DFT results

crystal; symmetry; functional; remark; result
Ag6LaSi2; P4/mmm; r2SCAN meta-GGA; -; "reflectance at a wavelength of 450 nm 54 %; reflectance at a wavelength of 550 nm 57 %; reflectance at a wavelength of 633 nm 54 %; reflectance at a wavelength of 650 nm 55 %"
YCu3Te3; R-3; r2SCAN meta-GGA; -; ΔEf -0.61 eV atom⁻¹
In2MoTi3; Cmmm; r2SCAN meta-GGA; -; "reflectance at a wavelength of 450 nm 53 %; reflectance at a wavelength of 550 nm 56 %; reflectance at a wavelength of 633 nm 55 %; reflectance at a wavelength of 650 nm 54 %"
SrHf2F10; C2/c; r2SCAN meta-GGA; -; energy offset between the first and second valence bands 0.00 eV
PbAgLiI4; Imma; r²SCAN+rVV10; -; "mean Bader basin volume V_Bader of Li 4.3 Å3; mean Bader basin volume V_Bader of Ag 26.3 Å3; mean Bader basin volume V_Bader of Pb 26.5 Å3; mean Bader basin volume V_Bader of I 48.5 Å3"
Na3Ga(PO4)2; P-1; r2SCAN meta-GGA; -; "G-modulus 29.1 GPa; E-modulus 73.8 GPa; Poisson's ratio 0.27; theoretical density 3.22 g/cc; bulk modulus of elasticity 52.0 GPa; universal anisotropy factor AU 0.43"
SnNi; P63/mmc; r2SCAN meta-GGA; -; "Ni 3d partial density of states at the Fermi level per eV per Ni atom 0.47; Sn 5s partial density of states at the Fermi level per eV per Sn atom 0.052; Sn 5p partial density of states at the Fermi level per eV per Sn atom 0.38"
AuCuMgY; F-43m; r2SCAN meta-GGA; -; "Drude plasma energy ħΩ_p 5.95 eV; rms band velocity at the Fermi level 6.90 ×10⁵ m/s; product of resistivity and mean free path 10.0 ×10⁻¹⁶ Ω m²"
plumbous oxide (PbO); Cmce; r²SCAN+rVV10; -; "principal EFG component Vzz at the Pb site -44.5 ×10²¹ V/m²; EFG asymmetry parameter η at the Pb site 0.19; principal EFG component Vzz at the O site 2.23 ×10²¹ V/m²; EFG asymmetry parameter η at the O site 0.17; absolute value of the nuclear quadrupole coupling constant of oxygen 1.38 MHz; highest nuclear quadrupole resonance frequency of oxygen 0.412 MHz"
VNaTeO6; P-31c; r2SCAN meta-GGA; -; "shortest V–O bond length 1.88 Å; shortest Te–O bond length 1.93 Å; shortest Na–O bond length 2.45 Å"
GaMg6Ca; Amm2; r2SCAN meta-GGA; elastically unstable; "elastic tensor component C11 62.7 GPa; elastic tensor component C12 15.0 GPa; elastic tensor component C13 29.1 GPa; elastic tensor component C22 81.6 GPa; elastic tensor component C23 27.8 GPa; elastic tensor component C33 43.2 GPa"
AuAg3Te2; P-1; r²SCAN+rVV10; -; "Ag 4d partial density of states at the Fermi level per eV per Ag atom 0.048; Au 5d partial density of states at the Fermi level per eV per Au atom 0.056; Te 5s partial density of states at the Fermi level per eV per Te atom 0.004; Te 5p partial density of states at the Fermi level per eV per Te atom 0.36"
InPt3Mg3; R-3m; r2SCAN meta-GGA; -; mean ε2 over 800–2500 nm (interband only, no Drude term) 41
AlPt9La2; Cmmm; r2SCAN meta-GGA; -; "shortest Pt–Al bond length 2.62 Å; first-neighbor distance r(Pt–Pt) 2.67 Å; shortest La–Pt bond length 3.09 Å"
RhIrZnGe; F-43m; r2SCAN meta-GGA; -; "optical absorption per unit volume of a small spherical particle in water between 400 and 700 nm 14 μm²/μm³; optical absorption per unit volume of a small spherical particle in water between 700 and 1350 nm 6.2 μm²/μm³"
Cu3Zr3Hf2; Immm; r2SCAN meta-GGA; -; ΔEf -0.06 eV atom⁻¹